Calculated properties

With DFT (PBEsol), we obtain for MgO (Fm$\bar{3}$m) (+4.5% shear, axes [001] and [110]) a calculated E$_{g}$ (direct) of 4.445 eV. Measurements on unstrained MgO (NaCl type, Fm-3m) find a band gap of 8.0 eV.